{"formula": "InCl + H channel of gas-phase InHCl dissociation", "xc": "PBE0-D3(BJ)//ωB97X-D3(BJ)", "remark": "not checked against measurements", "BDE(0 K) [eV]": 0.78}
{"formula": "threefold-coordinated Ga with a dangling bond, bonded to two As and one O, near the interface of Al2O3 on the cation-terminated In0.5Ga0.5As(001) surface", "case": "0.5 Å into the In0.5Ga0.5As from interface 1, the upper cation-terminated (001) face of In0.5Ga0.5As against Al2O3, total charge 0, reaction: Ga• + H2O → Ga-OH + H", "xc": "r2SCAN+rVV10", "remark": "one path at one site in one model; the released atom ends up bonded, not free; not checked against measurements", "energy at the top of the minimum-energy path relative to the unreacted neutral dangling bond and isolated H2O [eV]": 0.21}
{"formula": "amorphous In-Ga oxide (In:Ga = 1:1)", "case": "Ga atom (with a share of the trapped electrons; neighbours O at 1.86, 1.88 and 1.89 Å; nearest metal Ga at 2.45 Å; 1.58 Å from the defect) at an O vacancy (charge 0; the missing O was bonded to 1 In and 2 Ga; nearest metals Ga at 1.4 Å, Ga at 1.6 Å, In at 2.6 Å, In at 3.8 Å and In at 3.9 Å)", "xc": "r2SCAN meta-GGA", "remark": "such values missed their lab check; a learned potential made the glass; the sign means little, as η is near 1", "⁷¹Ga quadrupolar coupling constant C_Q [MHz]": 20.6, "quadrupolar asymmetry parameter ηQ": 0.86}
{"formula": "Hf0.5Zr0.5O2:Tm (18.8 cat%) in the monoclinic P21/c phase with compensating V_O on 4.69% of sites", "case": "stress-free, one quasi-random Hf13Zr13Tm6O61 cell", "xc": "HSE06 hybrid DFT", "remark": "not checked against measurements", "minimum pseudocubic lattice parameter [Å]": 5.200, "intermediate pseudocubic lattice constant [Å]": 5.210, "maximum pseudocubic lattice parameter [Å]": 5.343}
{"formula": "Ga dissolved interstitially in a-SiCN:H with 21% H", "case": "charge +1, mean over cells' lowest sites", "xc": "r2SCAN meta-GGA", "remark": "the glass is a bond-switching model; the guest binds to a flaw of the glass in some cells", "Bader charge on the Ga atom [e]": 1.08, "total magnetization [μB]": 0}
{"formula": "ZrO2 (polar orthorhombic Pca2₁) doped with La on 12.5% of the cation sublattice and charge-balanced by vacancies on 3.12% of O sites", "case": "(001) film at +2% biaxial strain, one quasi-random Zr28La4O62 cell, single domain, axis 1 the long one and 3 along the polarization as counted from fluorite", "xc": "r2SCAN+rVV10", "remark": "the polar phase is strongly distorted", "e33^clamped-ion [C/m²]": 0.38, "e33, ionic part [C/m²]": -0.93, "clamped-ion elastic stiffness constant c33 [GPa]": 390}
{"formula": "hydrogenated amorphous carbon (a-C:H) with 36% H (modelled as C96H54)", "case": "reaction C=C + H2O → C(OH)-CH of one molecule with one C=C bond, at one 1.34 Å bond picked as typical, with the attacked C bonded to 1 H and 2 C, and the double bond's other C to 3 C at angles of 117° and 126° to the bond", "xc": "r2SCAN+rVV10", "remark": "this method missed its lab check on reaction energies; the glass is a bond-switching model", "ΔrE relative to the infinitely separated molecule and glass, negative if exoergic [eV]": 0.85}
{"formula": "Br adsorbed on clean Al(111), coverage 1.2 nm⁻²", "case": "0.83 nm² cell", "xc": "rev-vdW-DF2//r2SCAN+rVV10", "remark": "r2SCAN+rVV10 missed its lab check on level shifts", "work function Φ [eV]": 4.85, "change in surface work function compared with the surface before modification [eV]": 0.61}
{"formula": "the gas-phase dissociative electron attachment e⁻ + SnCl3(OSiH3) → SnCl2(OSiH3) + Cl⁻", "xc": "B2GP-PLYP-D3(BJ)//ωB97X-D3(BJ)", "remark": "not checked against measurements", "0 K thermochemical limit for the reaction [eV]": 0.04}
{"formula": "product complex of the gas-phase ligand exchange Ru(C2H5)Cp(CO)2 + AlH3 → RuHCp(CO)2 + AlH2(C2H5)", "case": "singlet", "xc": "ωB97M-V//ωB97X-D3(BJ)", "remark": "not checked against measurements", "enthalpy minus the summed enthalpies of the isolated reactants, all at 298 K [kJ mol⁻¹]": -121.8}
{"formula": "BPSG (Si28B6P4O75 model, Si:B:P = 14:3:2)", "case": "reaction P-O + H2O → P-OH + H-O of one molecule with one P-O bond, at one 1.57 Å bond picked for a low transition state, with the attacked P bonded to 4 O, and the leaving O to 1 P and 1 Si at an angle of 128° to the bond", "xc": "PBE0-D3(BJ) on r2SCAN+rVV10 geometries", "remark": "the same calculation in r2SCAN+rVV10 missed its lab check on reaction energies; the glass is a bond-switching model", "ΔrE relative to the infinitely separated molecule and glass, negative if exoergic [eV]": -0.19}
{"formula": "BH3* dissociation to BH2* + H* on F/Ir(111) with 7.8 F atoms/nm²", "case": "1.03 nm² cell", "xc": "RPBE//rev-vdW-DF2", "remark": "not checked against measurements", "reaction energy E_rxn, non-interacting separate adsorbates [eV]": 0.20}